DFT results

When orthorhombic CuGeO3 (Pmma) (-0.5% uniaxial strain along [010]) is calculated with rVV10 (remark: not the ground state), the lowest optical phonon at the zone centre (negative if imaginary) is 58.30 cm⁻¹.
We ran PET-OMat-S (machine-learned potential) on Zr2Mo2C3 (R-3m) and found that its shear modulus (Hill average) is 106.7 GPa, its Young's modulus (Hill average) is 276.7 GPa, its elastic constant C11 is 399.6 GPa, its elastic constant C12 is 137.2 GPa, its elastic constant C13 is 148.9 GPa and its elastic constant C33 is 366.9 GPa.
When CsK3Te2 (P-4m2) is calculated with PET-MAD-S 1.6 (machine-learned potential), the volume is 49.0 Å³ per atom.
When N6Nb2Ta3Ti (R32, #155) is calculated with r²SCAN+SOC, the volume is 10.4 Å³ per atom.
We ran MEAM (force field) on Fe3Mn4Ni (P4/mmm, #123) and found that its shear modulus (Hill average) is 56.25 GPa, its Young's modulus (Hill average) is 150.5 GPa, its elastic constant C11 is 178.8 GPa, its elastic constant C12 is 148.9 GPa, its elastic constant C13 is 132.8 GPa and its elastic constant C33 is 202.4 GPa.
When Ag2S4ScY (Cmm2, #35) is calculated with DFT (PBEsol), the formation energy is -1.32 eV per atom.
We ran HSE06 hybrid DFT on Ag2S3SeSiZn (Cm, #8) and found that its density is 4.603 g/cm³, its mean distance to the nearest neighbour is 2.291 Å, its lattice constant a is 7.650 Å, its lattice constant b is 7.526 Å, its lattice constant c is 7.163 Å and its β of the conventional cell is 122.1 °.
When wurtz-stannite Ag2S4SiZn (-1% biaxial strain parallel to (001)) is calculated with PET-OMat-S (machine-learned potential), the energy relative to the unstrained cell is 1.376 meV/atom and the mean in-plane stress, positive in tension is -1.064 GPa.
When ordered Ge0.25Si0.75O2 (C2/m, #12) is calculated with DD-r²SCANH, the computed band gap is 7.67 eV.
We ran r2SCAN meta-GGA on Sr2AlNbO6 (Fm-3m) (+1% biaxial strain in the (110) plane) and found that its volume is 12.0 Å³ per atom.
When F6TlZn (P-1, #2) is calculated with rVV10 (remark: doubtful: it relaxed to a cell whose proportions differ from the given one's by over 8%), the bulk modulus is 28 GPa.
When CaAg (Cmcm) is calculated with r2SCAN meta-GGA (remark: without LO-TO splitting), the highest zone-center phonon is 177 cm⁻¹.
When As4S5 (P2_1/m, #11) (under an applied pressure of 4 GPa) is calculated with HSE06+D3(BJ), the computed band gap is 1.82 eV.
We ran PET-OMAD-S (machine-learned potential) on CaCdCuLa (F-43m, #216) and found that its bulk modulus is 49 GPa.
When Ba2GeO6Pb (P2_1, #4) is calculated with r2SCAN meta-GGA, the electron effective mass is 0.57 electron masses.
We ran HSE06+D3 on AuS (C2/m, #12) and found that its shortest distance from Au to its first shell of neighbours is 2.292 Å and its longest distance from Au to its first shell of neighbours is 2.353 Å.
We ran DFT (PBEsol) on InGaAlN3 (Pmm2) (remark: without LO-TO splitting) and found that its highest zone-center phonon is 725 cm⁻¹.
We ran DFT-LDA on Sr2Au4ZnAgAl4 (C2/m) and found that its density of states within about 0.4 eV of the Fermi level is 0.332 states/eV per atom.
We ran mTASK on SrHfF6 (R-3m) (remark: doubtful) and found that its hole mass (harmonic mean over directions) is 2.933 m_e.
We ran r2SCAN meta-GGA on AlCuNiSr (R3m, #160) and found that its density of states within about 0.2 eV of the Fermi level is 0.524 states/eV per atom, its mean Fermi velocity is 5.668 10⁵ m/s, its Drude plasma energy (mean over directions) is 5.451 eV, its Drude plasma energy (in the basal plane) is 6.380 eV, its resistivity times mean free path, ρλ (mean over directions) is 11.70 10⁻¹⁶ Ω m² and its resistivity times mean free path, ρλ (in the basal plane) is 8.772 10⁻¹⁶ Ω m².
When VTa (Cmmm) (on the lattice of VMo) is calculated with r2SCAN meta-GGA, the density of states within about 0.2 eV of the Fermi level is 1.462 states/eV per atom, the mean Fermi velocity is 4.499 10⁵ m/s, the Drude plasma energy (mean over directions) is 8.448 eV and the resistivity times mean free path, ρλ (mean over directions) is 3.819 10⁻¹⁶ Ω m².
When Ca2CuO3 (Immm, #71) is calculated with r²SCAN+rVV10, the formation energy is -2.46 eV per atom.
When BeCd2HgS4 (R3m, #160) is calculated with r2SCAN meta-GGA, the volume is 22.6 Å³ per atom.
When Ge3Mn2S2Se3 (R3m, #160) (under an applied pressure of 0.5 GPa) is calculated with r2SCAN meta-GGA, the magnetic moment is 1.00 μB per atom.
We ran r2SCAN meta-GGA on BaCdCu2P2 (P-3m1) (remark: doubtful) and found that its lattice constant c is 8.023 Å and its mean distance from the Cd site to its 12 nearest neighbours is 2.880 Å.
When AuO2Sc (P6_3/mmc, #194) is calculated with GW (G0W0@PBE), the computed smallest direct gap is 2.890 eV.
When CuGa3Sb2Te2 (P-4m2, #115) is calculated with DFT (PBEsol), the lowest optical phonon at the zone centre (negative if imaginary) is 45.58 cm⁻¹.
When AcRbTe2 (P6_3/mmc, #194) is calculated with DFT (PBEsol), the computed smallest direct gap is 2.114 eV.
Measurements on MgO (Fm-3m) find a band gap of 7.67 eV (ground-state structure, not zinc-blende; at Γ). We ran HSE06 hybrid DFT on MgO (P4_2/mnm, #136) and found that its computed band gap is 5.14 eV.
We ran DFT (PBEsol) on Bi2CaO6Sn (R3, #146) (+1% axial strain in the [11-20] direction) and found that its volume is 14.7 Å³ per atom.
We ran PET-OMat-S (machine-learned potential) on ordered MgS0.2Te0.8 (R3m, #160) (remark: without LO-TO splitting) and found that its highest zone-center phonon is 353 cm⁻¹.
We ran HSE06 hybrid DFT on Ag3Tl2BiO6 (C2/m) (-0.8% biaxial strain in the (100) plane) and found that its lattice constant a is 6.100 Å, its lattice constant b is 10.43 Å, its lattice constant c is 6.615 Å, its density is 8.535 g/cm³, its mean distance to the nearest neighbour is 2.128 Å and its shortest distance from Tl to its first shell of neighbours is 2.271 Å.